Calculations on C40 NbSi2 (space group P6_422) with PBE yield a density of states within about 0.2 eV of the Fermi energy of 0.368 states/eV per atom. With HSE06@PBE, we obtain for the point defect V_{O}^{0} (next to 3 Al) in ordered AlIn0.5Ga0.5O3 (space group P-3m1) (30 atoms per supercell) a calculated largest energy gap near the Fermi level of 2.069 eV and a calculated E_LUMO − E_HOMO of 2.069 eV.